DFT results

Li2HgSnSeTe3 (Cm) by DFT (LDA) (remark: doubtful: it includes the strain energy of another functional's geometry) => ΔEf -0.50 eV per atom
BaTi2Ir2 (I4/mmm) by PET-OMat-S (machine-learned potential) => ΔEf -0.54 eV per atom
Zr2S (P-3m1) by DFT-r2SCAN => ΔEf -1.27 eV per atom
LiCo2P2 (I4/mmm) by SevenNet-l3i5 (machine-learned potential) => ΔEf -0.68 eV per atom
Ra2MgSeO6 (Fm-3m) by DFT-HSE06 => ΔEf -1.92 eV per atom
MgY3O (Pm-3m) by MACE-MPA-0 (machine-learned potential) => ΔEf -1.26 eV per atom
InAlSe2 (C2/c) by DFT-PBEsol => ΔEf -0.64 eV per atom
Sn2Ge5C (R3m) by DFT-r2SCAN => ΔEf 0.45 eV per atom
Sc3PtGa3Si2 (P-62m) by DFT-r2SCAN => ΔEf -0.84 eV per atom
In3Al3P5As (P3m1) by PET-OMAD-S (machine-learned potential) => ΔEf -0.34 eV per atom
Ti2CO (P4/mmm) by DFT-HSE06 => ΔEf -1.79 eV per atom
VRuIrPt (Pmmm) by WC (remark: doubtful: it includes the strain energy of another functional's geometry) => ΔEf -0.39 eV per atom
Ba4PBiO (I4mm) by SevenNet-l3i5+D3(BJ) (machine-learned potential) => ΔEf -1.48 eV per atom
MgSrCu2 (P63/mmc) by AM05+SOC (remark: doubtful: it includes the strain energy of another functional's geometry) => ΔEf 0.00 eV per atom
Ru6AlSi (P4/mmm) by DFT-PBEsol => ΔEf 0.03 eV per atom
SrMgSi3 (I-4m2) by PET-MAD-S 1.6 (machine-learned potential) => ΔEf -0.15 eV per atom
Ca2ScO3 (Immm) by DFT-PBEsol => ΔEf -3.00 eV per atom
CsMg4SbBi2 (P4/mmm) by r2SCAN+D3(BJ)-ATM => ΔEf -0.55 eV per atom
Ga2AlP2N (I-4m2) by DFT-r2SCAN => ΔEf -0.44 eV per atom
TiNb2CN2 (I4/mmm) by GAM => ΔEf -0.42 eV per atom
K3NbS4 (I-43m) by DFT-r2SCAN => ΔEf -1.45 eV per atom
silver gallium disulfide (P3m1) by DFT-r2SCAN => ΔEf -0.51 eV per atom; vs lab value: AgGaS2 (I-42d): formation enthalpy -302.8 kJ/mol, or -0.7846 eV/atom (298 K, EMF)
Au2Cu2SnIn (I4mm) by DFT-PBEsol => ΔEf -0.13 eV per atom
NaIrS2 (P63/mmc) by TPSS (remark: doubtful: it includes the strain energy of another functional's geometry) => ΔEf -0.63 eV per atom
Li2SnGeS4 (I-42m) by PET-MAD-S 1.6 (machine-learned potential) => ΔEf -0.89 eV per atom
TaNiAl (P-6m2) by OFR2 => ΔEf -0.30 eV per atom
CaPbO2S (P4mm) by DFT-r2SCAN => ΔEf -1.69 eV per atom
YLu3Co4 (Cm) by DFT-PBEsol => ΔEf -0.23 eV per atom
Ca4SnAs7 (Cm) by DFT-r2SCAN => ΔEf -0.81 eV per atom
Hf4GaPbAs6 (I-42m) by DFT (LDA) => ΔEf -0.63 eV per atom
Sr2Ir2ZnCd3 (Pm) by DFT-PBEsol => ΔEf -0.12 eV per atom
CaPt2GaGe (I4mm) by DFT-r2SCAN => ΔEf -0.84 eV per atom